Simulation summary

| formula | space group | method | result |
|---|---|---|---|
| Mg2MnF6 | P4_2/mnm, tetragonal | r²SCAN+U | density ρ 3.46 g cm⁻³; energy above the convex hull of competing phases 7 meV per atom |
| NaSi3As3 | Cmc2_1, orthorhombic | r²SCAN+rVV10 | density ρ 3.34 g cm⁻³; energy above the convex hull of competing phases 11 meV per atom; cohesive energy of the solid 3.79 eV per atom |
| Sr4HgAl6O14 | I-42m, tetragonal | DFT-r2SCAN | density ρ 3.75 g cm⁻³; cohesive energy of the solid 5.78 eV per atom |
| CaDyNi3P3O | P4/nmm, tetragonal | DFT-r2SCAN | density ρ 6.26 g cm⁻³; energy above the convex hull of competing phases 17 meV per atom; Fermi-level density of states 0.41 per eV per atom |
| Mg3TeSe2 | P6_3/mmc, hexagonal | r²SCAN+rVV10 | density ρ 4.48 g cm⁻³; energy above the convex hull of competing phases 39 meV per atom; cohesive energy of the solid 3.51 eV per atom |
| ZnMo2F8 | P-1, triclinic | r²SCAN+U | density ρ 4.33 g cm⁻³; energy above the convex hull of competing phases 65 meV per atom |
| Lu3BiMo2O12 | C2, monoclinic | r²SCAN+U | density ρ 8.12 g cm⁻³; energy above the convex hull of competing phases 8 meV per atom |
| MgCoIn2 | P42/mnm | DFT-PBEsol | density ρ 6.74 g cm⁻³; energy above the convex hull of competing phases -23 meV per atom; Fermi-level density of states 0.58 per eV per atom |